- HfTa₂B₆ (space group P6/mmm, hexagonal): r²SCAN reflectance (450 nm) 48 %, reflectance (550 nm) 63 %, reflectance (633 nm) 68 %, reflectance (650 nm) 69 %